Calculated properties

Task: estimate the PBEsol result for the rutile OsO2(001) surface (9.6 Å thick film).
Answer: density of states within about 0.2 eV of the Fermi level 0.390 states/eV per atom

Q: What does PBE+D3(BJ) give for Te on the S site (site 5 of 5) in Hf3S5Se [P3m1] (substituted fraction x = 1/20)?
A: The lattice constant a is 3.634 Å, the lattice constant c is 17.68 Å, the mean distance from the doped site to its 3 nearest neighbours is 2.861 Å and the change in volume per atom is 2.147 %.

Task: estimate the PBEsol result for a neutral Ba-on-Mo antisite in cubic perovskite BaMoO3 [Pm-3m] (35-atom cell).
Answer: density of states within about 0.4 eV of the Fermi level 0.314 states/eV per atom

Q: What does LDA give for Al12As9SbP2 [Pm] (remark: doubtful: it includes the strain energy of another functional's geometry)?
A: The energy of formation is -0.44 eV per atom.

Task: estimate the PBEsol result for a neutral N interstitial in Sn3Ge3N8 [R-3m] (supercell of 28 atoms) (remark: doubtful).
Answer: net spin moment of the cell 0.154 μB and largest spin moment on one atom 0.050 μB

Q: What does HSE06 give for Hf3Sb2S3 [P-62m]?
A: The theoretical band gap is 0.00 eV.

Q: What does PBEsol give for the AlInS3(11-20) surface [R3c] (6.3 Å thick film)?
A: The ionization potential is 6.12 eV.

Q: What does PBE give for Ni2Ti2GeSi [P2_1/m]?
A: The energy of formation is -0.76 eV per atom.